Simulation summary

## Mo(CH2CHCHCH2)3* dissociation to Mo(CH2CHCHCH2)2(CH2CHCCH2)* + H* on CH2CHCHCH2/Mo(110) with 1.7 CH2CHCHCH2 species/nm², 1.75 nm² cell
harmonic transition-state theory on rev-vdW-DF2 results
remark: this method missed its lab check on clean surfaces' barriers; may be too fast, as any rise to the separated fragments isn't counted
log10 of the forward rate coefficient in s⁻¹ at 200 °C: 6.9
log10 of the forward rate coefficient in s⁻¹ at 300 °C: 7.9
log10 of the forward rate coefficient in s⁻¹ at 400 °C: 8.7

## SiH2I2(ads) → SiH2I(ads) + I(ads) on Si-terminated NbSi2(10-12) at an I precoverage of 5.2 nm⁻², 1.53 nm² cell
harmonic transition-state theory on rev-vdW-DF2 results
remark: this method missed its lab check on clean surfaces' barriers; the surface itself rearranges; a lower path, on which other bonds change too, may exist
log10 of the forward rate coefficient in s⁻¹ at 200 °C: 0.7
log10 of the forward rate coefficient in s⁻¹ at 300 °C: 2.7
log10 of the forward rate coefficient in s⁻¹ at 400 °C: 4.1

## the reaction Si(CH3)2(CHCH2)* → Si(CH3)(CHCH2)* + CH3* on Al/Cu-terminated η2-CuAl(001) (axes b < c < a)
harmonic transition-state theory on r2SCAN+rVV10//rev-vdW-DF2 results
remark: the same calculation in rev-vdW-DF2 missed its lab check on barriers; the saddle has no imaginary mode on a rigid slab; the surface itself rearranges
log10 of the forward rate coefficient in s⁻¹ at 200 °C: -0.2
log10 of the forward rate coefficient in s⁻¹ at 300 °C: 2.1
log10 of the forward rate coefficient in s⁻¹ at 400 °C: 3.8
log10 of the reverse rate constant in s⁻¹ at 300 °C, per site at unit coverages: 3.5

## Langmuir–Hinshelwood step RuCl* + H* → Ru* + HCl* on the Al/Ru-terminated (110) face of RuAl
harmonic transition-state theory on r2SCAN+rVV10//rev-vdW-DF2 results
remark: the same calculation in rev-vdW-DF2 missed its lab check on barriers; the path's real top is probably higher; probably too high; only an estimate, as no saddle converged; the slab's lower magnetic state isn't used
log10 of the site-normalized forward rate constant in s⁻¹ at unit coverages, 200 °C: -12.2
log10 of the site-normalized forward rate constant in s⁻¹ at unit coverages, 300 °C: -7.5
log10 of the site-normalized forward rate constant in s⁻¹ at unit coverages, 400 °C: -4.1
log10 of the reverse rate constant in s⁻¹ at 300 °C, per site at unit coverages: 10.2

## reaction Al(CH3CH(CH2)CH3)3* + Ni(tmeda)Cl2* → Al(CH3CH(CH2)CH3)3Cl* + Ni(tmeda)Cl* on Al-terminated Ni2Al3(10-11), tmeda: tetramethylethylenediamine
harmonic transition-state theory on RPBE//rev-vdW-DF2 results
remark: the barrier may be far too high, as the path may not begin at the reactant's lowest pose; only an estimate, as no saddle converged
log10 of the site-normalized forward rate constant in s⁻¹ at unit coverages, 200 °C: 9.2
log10 of the site-normalized forward rate constant in s⁻¹ at unit coverages, 300 °C: 10.0
log10 of the site-normalized forward rate constant in s⁻¹ at unit coverages, 400 °C: 10.5
log10 of the reverse rate constant in s⁻¹ at 300 °C, per site at unit coverages: 2.3

## dissociation of adsorbed Co(CO)3 into adsorbed Co(CO)2 and CO on Si-terminated CoSi2(111) with 2.7 preadsorbed Co atoms per nm², 1.12 nm² cell
harmonic transition-state theory on rev-vdW-DF2 results
remark: this method missed its lab check on clean surfaces' barriers
log10 of the forward rate coefficient in s⁻¹ at 200 °C: 11.5
log10 of the forward rate coefficient in s⁻¹ at 300 °C: 11.7
log10 of the forward rate coefficient in s⁻¹ at 400 °C: 11.9

## reaction Rh(C2H4)2(acac)* → Rh(CH3C(O)CHC(CH2)O)(C2H4)2* + H* on Rh(211) precovered with 7.9 NH per nm², 1.78 nm² cell, acac: acetylacetonate
harmonic transition-state theory on optB88-vdW//rev-vdW-DF2 results
remark: the same calculation in rev-vdW-DF2 missed its lab check on clean surfaces' barriers; may be too fast, as any rise to the separated fragments isn't counted
log10 of the forward rate coefficient in s⁻¹ at 200 °C: -0.5
log10 of the forward rate coefficient in s⁻¹ at 300 °C: 1.7
log10 of the forward rate coefficient in s⁻¹ at 400 °C: 3.2
log₁₀ of the reaction probability per gas-surface collision at 300 °C, without blocking by the layer: -4.3

## the reaction Ru(hfac)2(CO)2* → Ru(hfac)(CO)2* + hfac* on Ru(0001) precovered with 5.0 H per nm², 1.59 nm² cell, hfac: hexafluoroacetylacetonate
harmonic transition-state theory on r2SCAN+rVV10//rev-vdW-DF2 results
remark: the same calculation in rev-vdW-DF2 missed its lab check on clean surfaces' barriers; the search may have missed a lower arrangement of the layer; DFT didn't follow the whole path; may be too fast, as any rise to the separated fragments isn't counted
log10 of the forward rate coefficient in s⁻¹ at 200 °C: 4.8
log10 of the forward rate coefficient in s⁻¹ at 300 °C: 6.4
log10 of the forward rate coefficient in s⁻¹ at 400 °C: 7.6

## the reaction Cu(P(CH3)3)(acac)* → Cu(P(CH3)3)* + acac* on Al-terminated θ-CuAl2(001) precovered with 8.2 O per nm², 1.83 nm² cell, acac: acetylacetonate
harmonic transition-state theory on RPBE//rev-vdW-DF2 results
remark: the surface itself rearranges; the layer rearranges into a lower form than its reference; it may split as it lands; the layer has a lower arrangement that the search missed; the saddle has no imaginary mode on a rigid slab; counts from the reactant's rearranged layer; the search may have missed a lower arrangement of the layer; the saddle is mainly another motion than the bond's breaking
log10 of the forward rate coefficient in s⁻¹ at 200 °C: 11.4
log10 of the forward rate coefficient in s⁻¹ at 300 °C: 11.5
log10 of the forward rate coefficient in s⁻¹ at 400 °C: 11.6

## Si3H8* → SiH3SiH2SiH2* + H* on Si-terminated IrSi(011) (b < a < c) with 5.1 F nm⁻² preadsorbed, 1.57 nm² cell
harmonic transition-state theory on r2SCAN+rVV10//rev-vdW-DF2 results
remark: the same calculation in rev-vdW-DF2 missed its lab check on clean surfaces' barriers; an adsorbed state may be short-lived; it may split as it lands
log10 of the forward rate coefficient in s⁻¹ at 200 °C: 11.0
log10 of the forward rate coefficient in s⁻¹ at 300 °C: 11.3
log10 of the forward rate coefficient in s⁻¹ at 400 °C: 11.5

## dissociation of adsorbed CH3OH to adsorbed CH2OH and H on Ir(111) with 1.9 preadsorbed acetylacetonate ligands per nm², 1.61 nm² cell, acac: acetylacetonate
harmonic transition-state theory on rev-vdW-DF2 results
remark: this method missed its lab check on clean surfaces' barriers
log10 of the forward rate coefficient in s⁻¹ at 200 °C: 7.5
log10 of the forward rate coefficient in s⁻¹ at 300 °C: 8.5
log10 of the forward rate coefficient in s⁻¹ at 400 °C: 9.3
log10 of the reverse rate constant in s⁻¹ at 300 °C, per site at unit coverages: 6.8

## *CHCHCHCH → *CHCHCCH + *H on the Hf/N-terminated HfN(100) facet
harmonic transition-state theory on r2SCAN+rVV10//rev-vdW-DF2 results
remark: the same calculation in rev-vdW-DF2 missed its lab check on barriers
log10 of the forward rate coefficient in s⁻¹ at 200 °C: 1.1
log10 of the forward rate coefficient in s⁻¹ at 300 °C: 3.3
log10 of the forward rate coefficient in s⁻¹ at 400 °C: 4.8
log10 of the reverse rate constant in s⁻¹ at 300 °C, per site at unit coverages: 4.8

## elementary step MoBr2(ads) + H(ads) → MoBr(ads) + HBr(ads) on tetragonal MoSi2(110) (Mo/Si termination)
harmonic transition-state theory on RPBE//rev-vdW-DF2 results
remark: no saddle, and the path may rise further
log10 of the site-normalized forward rate constant in s⁻¹ at unit coverages, 200 °C: -6.6
log10 of the site-normalized forward rate constant in s⁻¹ at unit coverages, 300 °C: -3.2
log10 of the site-normalized forward rate constant in s⁻¹ at unit coverages, 400 °C: -0.7
log10 of the reverse rate constant in s⁻¹ at 300 °C, per site at unit coverages: 9.9

## reaction SiH2SiH2* → 2 SiH2* on Si-terminated ZrSi2(021) (axes c < a < b)
harmonic transition-state theory on RPBE//rev-vdW-DF2 results
remark: a much lower path may exist
log10 of the forward rate coefficient in s⁻¹ at 200 °C: -2.3
log10 of the forward rate coefficient in s⁻¹ at 300 °C: 0.4
log10 of the forward rate coefficient in s⁻¹ at 400 °C: 2.3
log10 of the reverse rate constant in s⁻¹ at 300 °C, per site at unit coverages: 2.8

## P loss from adsorbed Mo(NH3)P(PF3)4 to give Mo(NH3)(PF3)4* and P* on β-Mo2N(001) with Mo/N termination
harmonic transition-state theory on RPBE//rev-vdW-DF2 results
log10 of the forward rate coefficient in s⁻¹ at 200 °C: 3.2
log10 of the forward rate coefficient in s⁻¹ at 300 °C: 4.9
log10 of the forward rate coefficient in s⁻¹ at 400 °C: 6.0
log10 of the reverse rate constant in s⁻¹ at 300 °C, per site at unit coverages: 6.4

## reaction Al(CH3CH(CH2)CH3)3* → Al(CH3CH(CH2)CH3)2* + CH3CH(CH2)CH3* on Al/Sc-terminated Al3Sc(111) precovered with 2.5 (Cp) per nm², 2.03 nm² cell
harmonic transition-state theory on RPBE//rev-vdW-DF2 results
remark: the surface itself rearranges; may be too fast, as any rise to the separated fragments isn't counted; the reactant is unbound in this method, so this means little
log10 of the forward rate coefficient in s⁻¹ at 200 °C: -5.3
log10 of the forward rate coefficient in s⁻¹ at 300 °C: -2.4
log10 of the forward rate coefficient in s⁻¹ at 400 °C: -0.5